With r2SCAN+rVV10, we obtain for KY2ThSb2Te2 (R-3m) a Wulff-averaged surface energy of 0.57 J/m2, a particle flatness (Wulff model) of 1.29, an equilibrium crystal shape (ECS) elongation of 1, an equilibrium morphology sphericity of 0.84 and a formation energy at a particle size of 5 nm of -1.278 eV atom⁻¹.